| Crystal | Case | Method | Result |
|---|---|---|---|
| isolated neutral Mg–Sc atom pair | energetically most favorable electronic state identified | scalar-relativistic r2SCAN | HOMO energy at 0.15 Å -3.88 eV; HOMO energy at 0.2 Å -2.71 eV; HOMO energy at 0.25 Å -2.45 eV; HOMO energy at 0.3 Å -2.07 eV; HOMO energy at 0.35 Å -2.07 eV; HOMO energy at 0.4 Å -5.20 eV |
| isolated neutral Xe–Au atom pair | energetically most favorable electronic state identified | scalar-relativistic r2SCAN | HOMO energy at 1.5 Å -3.62 eV; HOMO energy at 1.6 Å -3.77 eV; HOMO energy at 1.8 Å -4.02 eV; HOMO energy at 2 Å -4.29 eV; HOMO energy at 2.2 Å -4.59 eV; HOMO energy at 2.4 Å -4.89 eV |
| an isolated pair of neutral Li and Cl atoms | lowest electronic state found | scalar-relativistic r2SCAN | HOMO energy at 0.05 Å -3.54 eV; HOMO energy at 0.07 Å -3.37 eV; HOMO energy at 0.1 Å -2.00 eV; HOMO energy at 0.125 Å -2.60 eV; HOMO energy at 0.15 Å -2.69 eV; HOMO energy at 0.2 Å -1.63 eV |
| isolated neutral Al–Cs atom pair | energetically most favorable electronic state identified | scalar-relativistic r2SCAN | HOMO energy at 2 Å -3.20 eV; HOMO energy at 2.2 Å -3.04 eV; HOMO energy at 2.4 Å -2.88 eV; HOMO energy at 2.6 Å -2.73 eV; HOMO energy at 2.8 Å -2.60 eV |
| isolated neutral Si–Ba atom pair | energetically most favorable electronic state identified | scalar-relativistic r2SCAN | HOMO energy at 1.2 Å -3.92 eV; HOMO energy at 1.3 Å -3.93 eV; HOMO energy at 1.4 Å -3.92 eV; HOMO energy at 1.5 Å -3.88 eV; HOMO energy at 1.6 Å -3.81 eV; HOMO energy at 1.8 Å -3.59 eV |
| isolated neutral Nb–Os atom pair | energetically most favorable electronic state identified | scalar-relativistic r2SCAN | HOMO energy at 0.35 Å -4.84 eV; HOMO energy at 0.4 Å -3.08 eV; HOMO energy at 0.45 Å -3.10 eV; HOMO energy at 0.5 Å -3.11 eV; HOMO energy at 0.6 Å -3.32 eV; HOMO energy at 0.7 Å -3.45 eV |
| isolated neutral Sn–Te atom pair | energetically most favorable electronic state identified | scalar-relativistic r2SCAN | HOMO energy at 1.4 Å -4.31 eV; HOMO energy at 1.5 Å -4.58 eV; HOMO energy at 1.6 Å -4.84 eV; HOMO energy at 1.8 Å -5.32 eV; HOMO energy at 2 Å -5.74 eV; HOMO energy at 2.2 Å -6.06 eV |
| isolated neutral S–Ta atom pair | energetically most favorable electronic state identified | scalar-relativistic r2SCAN | HOMO energy at 1.2 Å -4.17 eV; HOMO energy at 1.3 Å -4.29 eV; HOMO energy at 1.4 Å -4.21 eV; HOMO energy at 1.5 Å -4.05 eV; HOMO energy at 1.6 Å -4.04 eV; HOMO energy at 1.8 Å -4.25 eV |
| isolated neutral Ni–Cd atom pair | energetically most favorable electronic state identified | scalar-relativistic r2SCAN | HOMO energy at 2.2 Å -4.25 eV; HOMO energy at 2.4 Å -4.01 eV |
| isolated neutral Be–W atom pair | energetically most favorable electronic state identified | scalar-relativistic r2SCAN | HOMO energy at 1.6 Å -4.77 eV; HOMO energy at 1.8 Å -4.29 eV; HOMO energy at 2 Å -4.40 eV; HOMO energy at 2.2 Å -4.51 eV |
| an isolated pair of neutral S and Zr atoms | lowest electronic state found | scalar-relativistic r2SCAN | HOMO energy at 1.8 Å -3.62 eV; HOMO energy at 2 Å -4.02 eV |
| isolated neutral H–Te atom pair | energetically most favorable electronic state identified | scalar-relativistic r2SCAN | HOMO energy at 0.25 Å -6.67 eV; HOMO energy at 0.3 Å -6.59 eV; HOMO energy at 0.35 Å -6.57 eV; HOMO energy at 0.4 Å -6.57 eV; HOMO energy at 0.45 Å -6.57 eV; HOMO energy at 0.5 Å -6.54 eV |